Task: estimate the HSE12 result for a two-dimensional structure of ScSiSe3 (R-3, No. 148) (number of layers: 1).
Answer: electron affinity χ 4.50 eV

Task: estimate the optB88-vdW result for the (100) surface of Na2PdSe2 (Cmc21) (3.7 Å film).
Answer: electron affinity χ 3.01 eV

Q: What does rev-vdW-DF2 give for the (110) surface of BaSiF6 (Fm-3m) (12.1 Å film)?
A: The electron affinity χ is 2.86 eV.

Task: estimate the HSE06 result for a (100) slab of TlGaSe2 (I4/mcm, No. 140) (8.0 Å thick).
Answer: electron affinity χ 4.85 eV

Task: estimate the vdW-DF3-opt1 result for a (110) slab of Sn2GeSi2 (C2/m, No. 12) (8.2 Å thick hydrogen-passivated film).
Answer: electron affinity χ 3.59 eV

Task: estimate the HSE06 result for the (010) surface of Cu2GeS2Se (Imm2) (16.8 Å film).
Answer: electron affinity χ 4.41 eV

Q: What does HSE06 give for a (001) slab of SnF3 (Fm-3m, No. 225) (8.7 Å thick)?
A: The electron affinity χ is 3.72 eV.

Task: estimate the PBEsol result for a (100) slab of SnSe3 (P2_1/m, No. 11) (5.6 Å thick).
Answer: electron affinity χ 4.28 eV